- bare Mo(110) versus β-Si3N4(0001) with 6.0 OH and 6.0 NH per nm², initial uptake of MoCl5 after the inhibitor pyridine (100 Pa; a full layer wherever it stays), precursor at 10 Pa: transition-state theory on r2SCAN+rVV10 (no better than guessing on published processes) (remark: this method missed its lab check on sticking probabilities; first steps on ideal surfaces, not a film's selectivity; the limits are for a further step that takes 1 s or no time; the slab has a lower form; this approach missed its lab check on selectivity; uptake on Mo(110) may be too high; uptake on hydroxylated Si3N4 may be too high) lower limit of log10 of the uptake rate on Mo(110) over that on hydroxylated Si3N4 (250 °C) 0.0, lower limit of log10 of the uptake rate on Mo(110) over that on hydroxylated Si3N4 (550 °C) 0.0, upper limit of log10 of the uptake rate on Mo(110) over that on hydroxylated Si3N4 (250 °C) 4.8, upper limit of log10 of the uptake rate on Mo(110) over that on hydroxylated Si3N4 (550 °C) 4.7